Calculated properties

HfPt7Ge2 (space group I4/mmm)
functional: DFT-r2SCAN
average interband contribution to Im(ε) in the 800–2500 nm range: 23

indium (In) (space group R3̄m, No. 166)
functional: DFT-r2SCAN
worst-axis ρ0λ: 9.52 ×10⁻¹⁶ Ω m²

NbPtGa2 (space group P4/mmm)
functional: DFT-r2SCAN
volume-normalised absorption cross-section of a small spherical particle in water over 400–700 nm: 13 μm²/μm³
volume-normalised absorption cross-section of a small spherical particle in water over 700–1350 nm: 5.2 μm²/μm³

Nb₂V₃Al (space group P6₃/mmc, No. 194)
functional: DFT-r2SCAN
average atomic basin volume of niobium from Bader analysis: 17.5 Å3
average atomic basin volume of vanadium from Bader analysis: 13.9 Å3
average atomic basin volume of aluminum from Bader analysis: 14.3 Å3

Y₂Rh₄ZnGa₃ (space group P4̄m2, No. 115)
functional: DFT-r2SCAN
bulk modulus B0: 135 GPa

Cu2Au4ZnIn (space group R-3m)
functional: DFT-r2SCAN
bare conduction-electron plasma energy Ep: 8.13 eV
lowest bare plasma energy over all polarisations: 7.64 eV
localised surface plasmon Q factor (−ε1/ε2) for 633 nm light: 2.9
total solar absorptance of an opaque surface: 19 %
T_vis of a 10 nm film: 48 %
bandwidth of hyperbolic dispersion: 0.00 eV

C10H12O3 (space group P21)
functional: r2SCAN+rVV10
enthalpy of formation: -0.28 eV/atom

RbNa₂Fe₃(P₂O₇)₂Cl (space group C2/c, No. 15)
functional: r2SCAN+U
elastic constant C44: 39.1 GPa
elastic constant C55: 51.7 GPa
elastic constant C66: 29.2 GPa
elastic constant C15: -23.3 GPa
elastic constant C25: -8.9 GPa
elastic constant C35: -15.6 GPa

BiPaV2O8 (space group I-4m2)
functional: DFT-r2SCAN
average atomic basin volume of bismuth from Bader analysis: 15.8 Å3
average atomic basin volume of protactinium from Bader analysis: 15.4 Å3
average atomic basin volume of vanadium from Bader analysis: 8.6 Å3
average atomic basin volume of oxygen from Bader analysis: 14.9 Å3

La₂Ir₃Sb₄ (space group Pnma, No. 62)
functional: DFT-r2SCAN
first-neighbor distance r(Ir–Sb): 2.60 Å
first-neighbor distance r(La–Ir): 3.23 Å
first-neighbor distance r(La–Sb): 3.29 Å

CsRbAgBi (space group P2₁/m, No. 11)
functional: r2SCAN+rVV10
conduction-band density-of-states effective mass: 0.24 mₑ
effective density of states at the conduction band edge at 300 K: 3e+18 cm^-3
spacing of the two lowest CBs: 0.06 eV
hole eff. mass: 3.0 mₑ
density of states effective mass of holes: 5.6 mₑ
hole effective density of states (Nv) at 300 K: 3.4e+20 cm^-3

SnSbSe2Br (space group P21/m)
functional: r2SCAN+rVV10
Sn-site Vzz: -9.28 ×10²¹ V/m²
Sn quadrupolar asymmetry parameter ηQ: 0.25
Sb-site Vzz: -22.5 ×10²¹ V/m²
Sb quadrupolar asymmetry parameter ηQ: 0.08
modulus of the antimony nuclear quadrupole coupling e²Qq/h: 296 MHz
highest zero-field quadrupole resonance frequency of the Sb nuclei: 88.7 MHz

AgBiO3 (space group R-3)
functional: DFT-r2SCAN
CIELAB lightness L*: 56
a* (CIELAB colour): 0.00
b* (CIELAB color): 9
chroma in the CIE L*a*b* colour space: 9

C₁₀H₆Br₂Cl₂CuI₂N₂ (space group C2/c, No. 15)
functional: r2SCAN+rVV10
average net Bader charge per Cu atom: 1.03 e
average net Bader charge per C atom: 0.17 e
average net Bader charge per N atom: -1.31 e
average net Bader charge per H atom: 0.13 e
average net Bader charge per I atom: 0.20 e
average net Bader charge per Br atom: -0.01 e

Hf₃Mn₂Ga (space group P4/mmm, No. 123)
functional: DFT-r2SCAN
average interband contribution to Im(ε) in the 800–2500 nm range: 18

K2BaCeS4 (space group Imma)
functional: r2SCAN+rVV10
first-neighbor distance r(Ce–S): 2.70 Å
first-neighbor distance r(Ba–S): 3.09 Å
first-neighbor distance r(K–S): 3.12 Å

Cs₂CdPdF₆ (space group I4/mmm, No. 139)
functional: DFT-r2SCAN
enthalpy of formation: -2.39 eV/atom

Ba₄Ag₂Zn (space group I4/mmm, No. 139)
functional: DFT-r2SCAN
first-neighbor distance r(Ba–Ag): 3.53 Å
first-neighbor distance r(Ba–Zn): 3.53 Å

RbYCuBr₆ (space group P1, No. 1)
functional: r2SCAN+rVV10
enthalpy of formation: -1.50 eV/atom

Ag₂ThBr₈ (space group C2/m, No. 12)
functional: r2SCAN+rVV10
electron band mass: 3.00 mₑ

KCe2I6 (space group P-31m)
functional: DFT-HSE06
size of the largest magnetic moment inside any cerium atomic sphere: 1.29 μ_B

Y6Ga2S3 (space group C2/m)
functional: DFT-r2SCAN
S 3p electron count per atom (filled states): 4.6
occupied S 3p band center relative to the Fermi level: -4.90 eV

Pd₁₄GaTe (space group Amm2, No. 38)
functional: DFT-r2SCAN
electronic DOS at the Fermi energy: 1.02 per eV per atom

KBaInF₆ (space group P3̄1c, No. 163)
functional: r2SCAN shifted to the HSE06 gap
zero-frequency electronic refractive index: 1.45
electronic part of the relative permittivity (εel): 2.09
index of refraction at 589 nm: 1.45
Δn (long-wavelength limit): 0.028
birefringence at a wavelength of 589 nm: 0.029
Abbe number Vd: 86

Zr₂BiS (space group R3m, No. 160)
functional: DFT-r2SCAN
S 3p electron count per atom (filled states): 4.4
occupied S 3p band center relative to the Fermi level: -6.46 eV

Ba₂CaAuO₆ (space group Fm3̄m, No. 225)
functional: DFT-r2SCAN
μ0M: 0.078 T
spin polarization at the Fermi level: -100 %

Ag₂AlBS₄ (space group I4̄, No. 82)
functional: GW (G0W0 from r2SCAN)
calculated Eg^dir: 3.55 eV
Z(VBM): 0.78
quasiparticle weight at the conduction band minimum: 0.81
calculated band gap with SOC: 3.37 eV
calculated direct band gap with SOC: 3.54 eV

ScAlGe₂ (space group I4/mmm, No. 139)
functional: DFT-r2SCAN
PDOS(EF) of scandium 3d orbitals per eV per atom of Sc: 0.39
PDOS(EF) of aluminum 3p orbitals per eV per atom of Al: 0.12
PDOS(EF) of germanium 4s orbitals per eV per atom of Ge: 0.046
PDOS(EF) of germanium 4p orbitals per eV per atom of Ge: 0.22

AcMgGeI (space group R3̄m, No. 166)
functional: r2SCAN+rVV10
first-neighbor distance r(Mg–Ge): 2.76 Å
first-neighbor distance r(Ac–Ge): 3.13 Å
first-neighbor distance r(Ac–I): 3.42 Å

Li₂ScPuO₆ (space group R3, No. 146)
functional: DFT-r2SCAN
first-neighbor distance r(Li–O): 1.99 Å
first-neighbor distance r(Pu–O): 2.00 Å
first-neighbor distance r(Sc–O): 2.08 Å

Cs₄U₃Mo₃O₂₀ (space group P1, No. 1)
functional: DFT-HSE06
calculated Eg^dir: 4.19 eV
calculated band gap with SOC: 3.70 eV
calculated direct band gap with SOC: 3.70 eV

NaGdPd2F8 (space group I422)
functional: DFT-r2SCAN
width of the fully spin-polarized energy window below the VBM: 0.00 eV
opposite-spin conduction band edge above the CBM: 0.05 eV